Task: estimate the PBEsol result for a (110) film of CdPtY (t ≈ 8 Å, outermost Cd atoms replaced with Zn).
Answer: electronic DOS in a window of about ±0.2 eV centered on the Fermi energy 0.614 states/eV per atom